Computed values

Within DFT (r2SCAN), BaTeO<sub>2</sub>(SO<sub>4</sub>) (P2<sub>1</sub>, no. 4) is found to have a calculated band-gap energy of 3.31 eV.

InGeSi (P-3m1, no. 164) was studied in DFT (r2SCAN), where its formation energy from the elements equals 0.01 eV/atom.

Within DFT (r2SCAN), Sc2CrMoN5 (C2/m) is found to have a calculated band-gap energy of 0.00 eV.

VMoF8 (P21) was studied in HSE06+D3, where its calculated band-gap energy equals 2.55 eV.

Within DFT (r2SCAN), TiTa<sub>3</sub>N<sub>6</sub> (Cm, no. 8) is found to have a crystallographic density D<sub>x</sub> of 9.49 g cm⁻³, a cohesive energy of the solid of 7.08 eV/atom and a density of states at the Fermi energy of 0.098 per eV per atom.

Within DFT (r2SCAN), Y<sub>2</sub>C<sub>3</sub> (C2/m, no. 12) is found to have a magnetic moment of 0.00 Bohr magnetons per atom.

Within DFT (PBEsol), Mo<sub>3</sub>C<sub>2</sub>H (P6<sub>3</sub>/mmc, no. 194) is found to have a G-modulus of 220 GPa and a Young's modulus (Y) of 542 GPa.

NiFe<sub>2</sub>SiO<sub>6</sub> (Pna2<sub>1</sub>, no. 33) was studied in r2SCAN+U, where its largest site-resolved magnetic moment equals 3.78 Bohr magnetons, its saturation magnetisation μ_0M_s equals 0.22 T and its FM stabilisation energy against the most favourable competing order equals -168 meV per magnetic atom.

Within r2SCAN+rVV10, InSnSiN3 (P21) is found to have a volume per atom of 14.3 Å³ per atom.

NaCaBiO4 (Imma) was studied in hybrid DFT (HSE06), where its magnetic moment equals 0.00 Bohr magnetons per atom.

Ba<sub>3</sub>Ni<sub>3</sub>As<sub>4</sub> (Fmmm, no. 69) was studied in DFT (r2SCAN), where its magnetic moment equals 0.00 Bohr magnetons per atom.

Within hybrid DFT (HSE06), NaAgFe<sub>2</sub>S<sub>4</sub> (P2<sub>1</sub>, no. 4) is found to have a calculated band-gap energy of 2.16 eV.

GeSbAsSe<sub>5</sub> (R3m, no. 160) was studied in r2SCAN+rVV10, where its magnetic moment equals 0.00 Bohr magnetons per atom.

Within hybrid DFT (HSE06), Pb<sub>4</sub>Zr<sub>3</sub>TiO<sub>12</sub> (I4mm, no. 107) is found to have a calculated band-gap energy of 3.28 eV.

Within r2SCAN+rVV10, Sr<sub>3</sub>Nb<sub>2</sub>CS<sub>4</sub> (P2/c, no. 13) is found to have a formation energy from the elements of -1.81 eV/atom.

Within DFT (r2SCAN), Fe<sub>3</sub>CoSb<sub>4</sub> (P-3m1, no. 164) is found to have a largest site-resolved magnetic moment of 2.60 Bohr magnetons, a saturation magnetisation μ_0M_s of 0.00 T, an absolute value of the spin polarization at E<sub>F</sub> of 0.00 % and a FM stabilisation energy against the most favourable competing order of -29 meV per magnetic atom.

Within DFT (r2SCAN), RbW<sub>4</sub>O<sub>12</sub> (Im-3m, no. 229) is found to have a calculated band-gap energy of 0.00 eV. When Rb0.25WO3 (alloy, hexagonal tungsten bronze) is measured, the band gap is 0 eV (a metal, no gap).

Within r2SCAN+rVV10, CrI2 (Cmc21) is found to have a formation energy from the elements of -0.59 eV/atom. Experimentally, CrI2 (Cmc21) has a formation enthalpy of -159 kJ/mol (orthorhombic).

CuFeGaRhO<sub>5</sub> (P3m1, no. 156) was studied in HSE06+D3 (remark: the magnetic order is undecided), where its magnetic moment equals 0.00 Bohr magnetons per atom.

BaCaZr<sub>2</sub>O<sub>6</sub> (R3, no. 146) was studied in DFT (r2SCAN), where its B<sub>0</sub> equals 149 GPa.

Within DFT (r2SCAN), Bi<sub>2</sub>Cd<sub>5</sub>O<sub>8</sub>(211) (I4/mmm, no. 139) is found to have a specific surface energy of 0.48 J m⁻².

SrMgTe2 (I-42d) was studied in hybrid DFT (HSE06), where its formation energy from the elements equals -1.35 eV/atom.

AuInMoS<sub>4</sub> (P2, no. 3) was studied in r2SCAN+rVV10, where its calculated E<sub>g</sub>^dir equals 1.48 eV.

Within DFT (r2SCAN), CuZrS<sub>2</sub>(01-11) (P3m1, no. 156) is found to have a specific surface energy of 0.38 J m⁻².

Within DFT (r2SCAN), Ba<sub>3</sub>P<sub>2</sub>F<sub>4</sub> (C222<sub>1</sub>, no. 20) is found to have a formation energy from the elements of -3.09 eV/atom.

Within DFT (r2SCAN), Cu<sub>11</sub>Zn<sub>13</sub> (Pmm2, no. 25) (ISPIN = 1) is found to have a formation energy from the elements of -0.10 eV/atom.

Within DFT (r2SCAN), Sr<sub>3</sub>Sc<sub>2</sub>O<sub>7</sub> (I4/mmm, no. 139) is found to have a volume per atom of 14.5 Å³ per atom.

ZrIrAs (Pnma, no. 62) was studied in r2SCAN+rVV10, where its magnetic moment equals 0.00 Bohr magnetons per atom.

Within hybrid DFT (HSE06), ZrRuO<sub>4</sub> (I4<sub>1</sub>md, no. 109) is found to have an average altermagnetic spin splitting (HSE06) of 0.215 eV.

CmOI (Pmmn) was studied in r2SCAN+rVV10, where its volume per atom equals 28.4 Å³ per atom.

Within r2SCAN+rVV10, B<sub>14</sub>Se<sub>5</sub>(001) (Cmcm, no. 63) is found to have an electron work function of 5.84 eV.

Within DFT (r2SCAN), Ba2MoN2 (P21212) (remark: the magnetic order is undecided) is found to have a magnetic moment of 0.02 Bohr magnetons per atom.